Calculated properties

HISS gives a (100)-oriented surface of Au4Pd2Sr (I4/mmm) (10.4 Å slab) a calculated band gap of 0.0 eV.